AM05 gives Ba3SrSn4O12 in Pmm2 (remark: doubtful: it includes the strain energy of another functional's geometry) an alloy formation enthalpy from the Imma parent compounds SrSnO₃ and BaSnO₃ of 6.206 meV atom⁻¹.